DFT results

At the DFT-PBEsol level, KNa3TiS4 (P-43m) (remark: doubtful) shows a m_e* of 2.25 m_0.
At the MS1 level, SrCaNb2N2O4 (I4mm) (remark: doubtful) shows a m_e* of 0.65 m_0.
According to hybrid DFT (HSE06), LiAgB2S4 (I-4, no. 82) has a m_e* of 0.43 m_0.
At the DFT (r2SCAN) level, LaY3Te4F4 (P2/m, no. 10) (remark: doubtful) shows a m_e* of 0.42 m_0.
At the DFT-PBEsol level, Cd4MgTe5 (R3m, no. 160) shows a m_e* of 0.08 m_0.
At the DFT (r2SCAN) level, KHSe (R3m, no. 160) shows a m_e* of 0.35 m_0.
According to LDA (VWN), TePI (P3m1) (remark: doubtful) has a m_e* of 0.32 m_0.
According to PBEsol+U, Cs3PO2S2 (Imm2, no. 44) has a m_e* of 0.36 m_0.
At the HISS level, Hg4AsP7 (P1, no. 1) (remark: doubtful) shows a m_e* of 0.28 m_0.
According to DFT-PBEsol, BaSrBiVO6 (R3, no. 146) (remark: doubtful) has a m_e* of 2.06 m_0.
At the DFT (r2SCAN) level, K2ZnZrS4 (P2/m, no. 10) shows a m_e* of 0.57 m_0.
At the DFT (r2SCAN) level, Bi4As2Se3 (P-3m1, no. 164) shows a m_e* of 0.11 m_0.
At the SCAN level, NaAg3TiSe4 (P-43m, no. 215) (remark: doubtful) shows a m_e* of 1.74 m_0.
At the DFT-PBEsol level, Pb3MgSe2Te2 (R3m) shows a m_e* of 0.20 m_0.
According to hybrid DFT (HSE06), Zn2SiO4 (zinc silicate) (I-42m, no. 121) has a m_e* of 0.38 m_0.
At the DFT-PBEsol level, Tl2PdCl3Br (Amm2, no. 38) shows a m_e* of 0.75 m_0.